DFT results

DFT (PBEsol) run on CoCu3Al5 in I-4m2 finished: transverse wave speed c_T in a polycrystalline solid = 2.804 km s⁻¹, θ_D from elastic constants = 380.4 K
DFT (LDA) run on HfS3 (hafnium sulfide) in P2_1/m, monoclinic, C on the S site (site 2 of 3), 1 in 24 (remark: doubtful: it includes the strain energy of another functional's geometry) finished: substitution energy = 4.40 eV
hybrid DFT (HSE06) run on Nb-V-Rh-In compound NbV3Rh4In2 in Amm2, orthorhombic finished: calculated band-gap energy = 0.00 eV
SCAN run on Al7As5Sb2 in I-4m2, tetragonal, neutral O interstitial, 28-atom cell finished: calculated largest gap near E_F = 0.791 eV, calculated energy of the lowest unoccupied state relative to the highest occupied state = 0.791 eV
hybrid DFT (HSE06) run on Sc-Pd-Cu-Ga compound Sc4Pd2CuGa in R-3m, rhombohedral, Al on the Ga site, 1 in 4 finished: DOS near E_F (about ±0.4 eV) = 0.474 states/eV per atom
DFT (LDA) run on NiAl2 in I4/mmm, Zn substituting for Al (10-fold site), 1 in 20 finished: DOS near E_F (about ±0.4 eV) = 0.397 states/eV per atom
DFT (LDA) run on CaRuB (calcium ruthenium boride) in P4/nmm, tetragonal, (100)-oriented surface, 9.9 Å film finished: electron work function = 3.27 eV
SCAN+rVV10 run on PtSbSe(100) surface in Pmn2_1, orthorhombic, 10.2 Å film finished: electron work function = 4.91 eV
OFR2 run on La3Rh9B2Sb in P-3m1, trigonal finished: DOS near E_F (about ±0.4 eV) = 0.696 states/eV per atom
WC run on Sn5Te6 (tin telluride) in C2/m, monoclinic, (110)-oriented surface, 18.6 Å film finished: electron work function = 4.57 eV
DFT (r2SCAN) run on Co-Ni-Al compound Co4NiAl3 in R3m, rhombohedral finished: magnetic moment per atom = 0.84 μB per atom
N12 run on Ba2Pt3AuGa4 in P-4m2, Al substituting for Pt (4-fold site), 1 in 12 finished: DOS near E_F (about ±0.4 eV) = 0.554 states/eV per atom
mBEEF run on IrO2 in P42/mnm, S substituting for O, 1 in 16 (remark: doubtful: it includes the strain energy of another functional's geometry) finished: substitution energy = 2.33 eV
DFT (r2SCAN) run on Ba-Pd-Zn compound Ba4PdZn3 in Pmm2, orthorhombic finished: a-axis length = 4.708 Å, b lattice parameter = 4.781 Å, unit-cell parameter c = 12.31 Å
DFT (r2SCAN) run on LaUAs2 in P4/mmm, (110) surface, 5.9 Å film finished: electron work function = 3.36 eV
DFT (r2SCAN) run on Mo-Cu-Al compound Mo3Cu4Al4 in Cm, monoclinic, neutral Al on the Mo site (site 3 of 3), 33-atom cell finished: largest displacement of a host atom = 0.196 Å
rSCAN run on CsRbCdSnTe4 in I222, orthorhombic finished: calculated band-gap energy = 1.24 eV
EV93 run on Nb-Mo-Pt compound NbMoPt14 in P4/mmm, tetragonal finished: DOS near E_F (about ±0.4 eV) = 0.924 states/eV per atom
DFT (r2SCAN) run on Ba2SrCaS4 in P2/m finished: formation energy per atom = -2.43 eV/atom
DFT (LDA) run on SrAs3 (strontium arsenide) in C2/m, monoclinic finished: DOS near E_F (about ±0.4 eV) = 0.164 states/eV per atom
hybrid DFT (HSE06) run on HfPd4Al3 in R-3m, (11-20) surface, 4.4 Å film finished: electron work function = 4.47 eV
hybrid DFT (HSE06) run on BaIn2Te4 (barium indium telluride) in P4/nbm, tetragonal, (100)-oriented surface, 12.7 Å film finished: mean distance to the closest neighbouring atom = 2.918 Å, film thickness (nucleus to nucleus) = 11.77 Å, separation of the closest pair of atoms = 2.784 Å
DFT (LDA) run on ordered Si0.5Ge0.5 in P3m1, trigonal, As on the Ge site (site 1 of 3), 1 in 12 finished: substitution energy = 0.45 eV
DFT (r2SCAN) run on MnFePdNi in Cm, neutral Pd vacancy, 32-atom cell (remark: doubtful) finished: DOS near E_F (about ±0.4 eV) = 0.926 states/eV per atom, spin polarisation near the Fermi level = -1.89 %, net spin magnetization integrated over the cell = 0.420 Bohr magnetons, largest on-site spin moment = 3.877 Bohr magnetons
hybrid DFT (HSE06) run on Pt-Cu compound Pt3Cu in R-3m, rhombohedral, (11-20)-oriented surface, 8.2 Å film finished: DOS near E_F (about ±0.2 eV) = 0.771 states/eV per atom
DFT (r2SCAN) run on o-HfO2 in Pca2_1, orthorhombic, H on the O site (4-fold site), 12.5% H finished: net spin magnetization integrated over the cell = 1 Bohr magnetons, largest on-site spin moment = 0.092 Bohr magnetons
DFT (PBEsol) run on Ni-Pt-Bi compound NiPtBi2 in P-3m1, trigonal, (11-20)-oriented surface, 10.7 Å film finished: DOS near E_F (about ±0.2 eV) = 0.575 states/eV per atom
rev-vdW-DF2 run on Mg-Pd-Ga compound MgPdGa in I4mm, tetragonal, (100)-oriented surface, 8.1 Å film (remark: doubtful: it includes the strain energy of another functional's geometry) finished: surface energy = 1.37 J/m2
HSE12s run on Ta-Mo-Ni compound Ta5Mo4Ni in P4/mmm, tetragonal finished: calculated band-gap energy = 0.00 eV
hybrid DFT (HSE06) run on CrTiSiN(11-20) surface in R3m, rhombohedral, 5.8 Å film (remark: doubtful: it includes the strain energy of another functional's geometry) finished: surface energy = 1.51 J/m2
DFT (PBEsol) run on Mg-La-Pt-Cu compound Mg4La2PtCu in Amm2, orthorhombic, Zn on the Cu site, 1 in 4 finished: substitution energy = -0.06 eV
LAK run on ScCu2InO4 (scandium copper indium oxide) in R-3m, rhombohedral, neutral Cu on the In site, 32-atom cell finished: calculated largest gap near E_F = 1.075 eV, calculated energy of the lowest unoccupied state relative to the highest occupied state = 0.128 eV